Computed values

According to DFT (r2SCAN), the point defect Au(Pd) (next to 8 Pd, 1 Ru and 5 Ti) in Ti3RuPd4 [#123] (sublattice concentration 1/16) has an a-axis length of 3.191 Å, a length of lattice vector c of 11.86 Å, a doped-site bond distance d_avg, averaged over the 14 nearest neighbours of 2.904 Å and a change in average atomic volume of 0.477 %.
At the DFT (r2SCAN) level, the point defect Li(Cu) in Cu2In2Sb [#12] (sublattice concentration 1/12) shows an a-axis length of 9.856 Å, a b lattice parameter of 3.503 Å, a length of lattice vector c of 6.339 Å, a doped-site bond distance d_avg, averaged over the 8 nearest neighbours of 2.975 Å and a change in average atomic volume of 0.244 %.
At the DFT (r2SCAN) level, C substituting for N (site 5 of 7) in Al5B2N7 [R3m] (14.3% C) shows an a-axis length of 2.964 Å, a length of lattice vector c of 51.58 Å, a mean dopant–nearest-neighbour distance of 1.567 Å and a change in average atomic volume of 2.031 %.
According to DFT (PBEsol), Cs2Se2O5 [#1] has an a-axis length of 5.358 Å, a b lattice parameter of 6.086 Å and a length of lattice vector c of 7.996 Å.
At the DFT (PBEsol) level, the point defect Nb(Zr) in ZrCrNi4 [#216] (sublattice concentration 1/4) (remark: not the ground state) shows an a-axis length of 6.677 Å, a doped-site bond distance d_avg, averaged over the 16 nearest neighbours of 2.771 Å and a change in average atomic volume of -1.135 %.
At the DFT (r2SCAN) level, As substituting for Te in Pd7SnP2Te2 [I4/mmm] (1 in 4) shows an a-axis length of 3.911 Å, a length of lattice vector c of 28.76 Å, a doped-site bond distance d_avg, averaged over the 5 nearest neighbours of 2.740 Å and a change in average atomic volume of -1.167 %.
At the r2SCAN+D3(BJ) level, the point defect Mg(In) in InAt3 [#12] (sublattice concentration 1/8) shows an a-axis length of 7.478 Å, a b lattice parameter of 13.01 Å, a length of lattice vector c of 7.377 Å, a doped-site bond distance d_avg, averaged over the 6 nearest neighbours of 3.011 Å and a change in average atomic volume of -1.943 %.
At the DFT (r2SCAN) level, the point defect Co(Mg) in Mg2SiO4 (magnesium orthosilicate) [#227] (sublattice concentration 1/16) shows an a-axis length of 8.065 Å, a doped-site bond distance d_avg, averaged over the 6 nearest neighbours of 2.083 Å and a change in average atomic volume of 0.131 %.